Within DFT (r2SCAN), Cd2 S1 Te3 Zn2 (R3m, rhombohedral) (on the lattice of Hg2Zn2STe3) is found to have a calculated band gap of 0.50 eV.